Computed values

1. InGaZnO₄ in a low-density amorphous state at 4.75 g/cm³, In atom (bonded to 5 O; 2.96 Å from the defect) at interstitial H (charge +1; as a hydroxyl; nearest metals In at 2.6 Å, In at 2.6 Å, In at 3.0 Å, Ga at 3.0 Å and Zn at 3.3 Å): HSE06 on r2SCAN geometries (remark: such values missed their lab check, which had only other elements; a learned potential made the glass) ¹¹⁵In C_Q 270 MHz
2. crystalline germanium (Fd-3m) with 8.1×10²⁰ cm⁻³ of phosphorus impurities occupying 1.85% of the lattice sites, non-SOC calculation, ordered array of neutral impurities, host at its undoped r2SCAN lattice constants, conduction band edge defined at L: HSE06 on r2SCAN geometries (remark: this method missed its lab check; the band edge that is followed isn't the host's outermost in this method) calculated bandgap shift of the undoped host with the same number of added electrons and a uniform compensating background -0.035 eV
3. the gas-phase reaction AlH2(iPr) → AlH + C3H8: ωB97M(2)//PBE0-D3(BJ) (remark: not checked against measurements) single-step enthalpy barrier at 298 K 242.0 kJ/mol
4. otherwise hydrogen-covered silicon (110) face, band of the Si-H stretch of SiH3 bonded to Si (2 modes per cell) at the reacting site after the step Si2H6(g) → Si2H5* + H* (at two bonded surface atoms (bare Ge and bare Ge)), lateral cell size 1.3 nm²: GGA-PBEsol (remark: the product may have lower forms) average length of the stretching bonds 1.501 Å